{"compound": "Mo1 Nb2 Se8 W1", "space_group": "Pm", "method": "r²SCAN+D3(BJ)", "remark": "doubtful: the cell may not be fully relaxed", "mixing energy relative to NbMoSe4 and NbWSe4 in the R3m structure [meV/atom]": -1.227}